{"formula": "scheelite-type BaMoO4", "sg": "I41/a", "case": "C on O's site", "xc": "DD-RSH-CAM", "remark": "further charges may be stable", "transition level above valence band (+4/+2) [eV]": 4.02, "transition level below conduction band (+4/+2) [eV]": 3.43, "transition level above valence band (+2/+1) [eV]": 4.36, "transition level below conduction band (+2/+1) [eV]": 3.08, "transition level above valence band (+1/0) [eV]": 5.07, "transition level below conduction band (+1/0) [eV]": 2.38}
{"formula": "MgBe2S3", "sg": "Cc", "xc": "r²SCAN", "volume [Å³/atom]": 16.9}
{"formula": "Al8Mn4Lu", "sg": "I4/mmm", "case": "neutral aluminum vacancy, under Al-rich conditions, 8i site with fractional coordinates 0.34, 0, 0", "xc": "r²SCAN", "change of net moment [μB]": 0.0}
{"formula": "Pd16S7", "sg": "I-43m", "case": "isolated Cu solute atom", "xc": "r²SCAN", "remark": "it replaces Pd", "heat of solution at saturation [eV]": 0.05, "change of volume [Å³ per solute atom]": -2.3}
{"formula": "TiCa2O4(100) surface", "sg": "Pnma", "case": "terminated by Ca over 2 O", "xc": "r²SCAN", "tensile surface stress averaged over directions [N/m]": -0.9}
{"formula": "4H-carborundum", "case": "vacancy–germanium defect pair (V_Si–Ge_Si)", "xc": "HSE", "remark": "Ge_Si–v_Si(+1) can rearrange into a lower defect; Ge_Si–v_Si(0) can rearrange into a lower defect; Ge_Si–v_Si can rearrange into a lower defect; at or just beyond a band edge in HSE06", "transition level above valence band (+1/0) [eV]": 0.01, "transition level below conduction band (+1/0) [eV]": 3.13}
{"formula": "CuGeO3 (copper metagermanate)", "sg": "R-3", "case": "(10-11) facet, terminated by Cu over 2 O", "xc": "r²SCAN", "moment within spheres of topmost atoms (Cu) [μB]": 0.53}
{"formula": "Zr4CoP", "sg": "P4/mcc", "case": "(001) surface, ending in CoP over 4 Zr", "xc": "r²SCAN", "work function [eV]": 4.17}